bare TiN(100) surface, surface Ti atom (bonded to 5 N, and to O of the adsorbate; 0.1 Å below the adsorbate-free surface's top heavy atom) beside intact adsorbed acetic acid, surface coverage 0.86 nm⁻²; r2SCAN on r2SCAN+rVV10 geometries; atoms-in-molecules (AIM) charge on Ti in the ground state 1.89 e; net Bader charge of the core-ionized titanium atom, core-hole charge included 1.51 e